ordered Zn0.5Cd0.5S0.25Te0.75 (C2)
functional: PET-MAD-S 1.6 (machine-learned potential)
shear modulus (Hill average): 19.11 GPa
Young's modulus (Hill average): 50.45 GPa
highest zone-centre vibration of the computed cell: 280.0 cm⁻¹
energy of mixing from Zn4STe3 and Cd4STe3 in the I-42m structure: 2.656 meV/atom
Poisson's ratio (Hill average): 0.320
longitudinal speed of sound in a polycrystal: 3.621 km/s

tungsten vanadium carbide (WVC2) (Pmm2)
functional: MACE-MPA-0 (machine-learned potential)
shear modulus (Hill average): 187.5 GPa
Young's modulus (Hill average): 486.0 GPa
Poisson's ratio (Hill average): 0.296
longitudinal speed of sound in a polycrystal: 7.700 km/s
transverse speed of sound in a polycrystal: 4.143 km/s
elastic Debye temperature: 642.7 K

lithium indium chloride (Li2InCl3) (Immm)
functional: PET-MAD-S 1.6 (machine-learned potential)
shear modulus (Hill average): 12.17 GPa
Young's modulus (Hill average): 31.78 GPa
Poisson's ratio (Hill average): 0.305
longitudinal speed of sound in a polycrystal: 3.868 km/s
transverse speed of sound in a polycrystal: 2.047 km/s
elastic Debye temperature: 241.7 K

ordered Ba0.5Ca0.5ZnGe (P-3m1)
functional: MACE-MPA-0 (machine-learned potential)
shear modulus (Hill average): 22.68 GPa
Young's modulus (Hill average): 57.15 GPa
elastic constant C11: 103.7 GPa
elastic constant C12: 27.42 GPa
elastic constant C13: 36.12 GPa
elastic constant C33: 31.44 GPa

scandium indium aluminum nitride (ScInAlN3) (P3m1)
functional: PET-MAD-S 1.6 (machine-learned potential)
shear modulus (Hill average): 134.5 GPa
Young's modulus (Hill average): 334.4 GPa
elastic constant C11: 418.3 GPa
elastic constant C12: 139.3 GPa
elastic constant C13: 94.99 GPa
elastic constant C33: 462.0 GPa

intermetallic Au3Zn (P-6m2)
functional: MACE-MPA-0 (machine-learned potential)
shear modulus (Hill average): 20.78 GPa
Young's modulus (Hill average): 58.86 GPa
elastic constant C11: 128.2 GPa
elastic constant C12: 102.9 GPa
elastic constant C13: 106.2 GPa
elastic constant C33: 187.9 GPa

ordered Ga0.2Al0.8P (I-4m2)
functional: GFN1-xTB (tight binding)
shear modulus (Hill average): 37.41 GPa
Young's modulus (Hill average): 94.61 GPa
elastic constant C11: 124.2 GPa
elastic constant C12: 27.06 GPa
elastic constant C13: 50.00 GPa
elastic constant C33: 99.97 GPa

intermetallic Pd2In (Fd-3m)
functional: MACE-MPA-0 (machine-learned potential)
shear modulus (Hill average): 22.36 GPa
Young's modulus (Hill average): 62.61 GPa
elastic constant C11: 124.1 GPa
elastic constant C12: 94.35 GPa
elastic constant C44: 29.40 GPa
Poisson's ratio (Hill average): 0.400

cadmium zinc telluride (CdZn2Te3) (P31m)
functional: PET-OMat-S (machine-learned potential)
shear modulus (Hill average): 18.21 GPa
Young's modulus (Hill average): 47.30 GPa
elastic constant C11: 64.50 GPa
elastic constant C12: 30.14 GPa
elastic constant C13: 21.40 GPa
elastic constant C33: 77.84 GPa

intermetallic ZrTa2Mo (P4/mmm)
functional: EAM (force field)
remark: doubtful: it relaxed to a cell whose proportions differ from the given one's by over 8%
shear modulus (Hill average): 62.74 GPa
Young's modulus (Hill average): 168.3 GPa
elastic constant C11: 226.6 GPa
elastic constant C12: 157.3 GPa
elastic constant C13: 148.1 GPa
elastic constant C33: 234.1 GPa

intermetallic IrRu3 (P63/mmc)
functional: PET-OMAD-S (machine-learned potential)
shear modulus (Hill average): 196.2 GPa
Young's modulus (Hill average): 493.1 GPa
elastic constant C11: 613.6 GPa
elastic constant C12: 181.8 GPa
elastic constant C13: 197.8 GPa
elastic constant C33: 656.5 GPa

SrCaZrPbO6 (R3)
functional: r2SCAN meta-GGA
shear modulus (Hill average): 65.71 GPa
Young's modulus (Hill average): 170.1 GPa
elastic constant C11: 253.1 GPa
elastic constant C12: 118.2 GPa
elastic constant C13: 88.01 GPa
elastic constant C33: 177.7 GPa

intermetallic SrMgScPt2 (I-4m2)
functional: PET-OMat-S (machine-learned potential)
shear modulus (Hill average): 27.65 GPa
Young's modulus (Hill average): 73.78 GPa
elastic constant C11: 99.10 GPa
elastic constant C12: 56.20 GPa
elastic constant C13: 59.01 GPa
elastic constant C33: 127.1 GPa

In4Al2NP5 (Pm)
functional: DFT (PBEsol)
shear modulus (Hill average): 36.67 GPa
Young's modulus (Hill average): 95.32 GPa
Poisson's ratio (Hill average): 0.300
Vickers hardness (empirical estimate): 5.537 GPa
longitudinal speed of sound in a polycrystal: 5.446 km/s
transverse speed of sound in a polycrystal: 2.912 km/s

magnesium tin sulfide (Mg2Sn3S5) (R-3m)
functional: PET-OMat-S (machine-learned potential)
shear modulus (Hill average): 31.79 GPa
Young's modulus (Hill average): 81.14 GPa
elastic constant C11: 90.52 GPa
elastic constant C12: 34.93 GPa
elastic constant C13: 46.62 GPa
elastic constant C33: 113.4 GPa

lead cadmium sulfide (Pb3Cd2S5) (R-3m)
functional: PET-OMAD-S (machine-learned potential)
shear modulus (Hill average): 24.18 GPa
Young's modulus (Hill average): 64.46 GPa
elastic constant C11: 91.40 GPa
elastic constant C12: 48.03 GPa
elastic constant C13: 52.12 GPa
elastic constant C33: 92.14 GPa